{"formula": "Ga₃PtSr", "sg": "I4mm, tetragonal", "xc": "DFT (r2SCAN)", "C11 [GPa]": 121, "C12 [GPa]": 35.1, "C13 [GPa]": 66.9, "C33 [GPa]": 132, "C44 [GPa]": 36.7, "C66 [GPa]": 28.1}
{"formula": "RuSeSn", "sg": "P2₁/c, monoclinic", "xc": "DFT (r2SCAN)", "C46 [GPa]": -6.0}